Calculated properties

r²SCAN on HSE06 geometries run on α-Al2O3 (R-3c), interstitial Rh (Rh_i), charge +2, spin 1/2, about Ci symmetry, nucleus: O with 4 Al at 1.85 to 1.98 Å, 4.67 Å from the atom with the most spin, mean of 2 alike (remark: in a test radical the isotropic part was over 25% off the all-electron value) finished: isotropic hyperfine interaction with the oxygen-17 nucleus = -4.30 MHz, electron–nuclear dipolar coupling constant T for ¹⁷O (A∥ = A_iso + 2T) = -0.84 MHz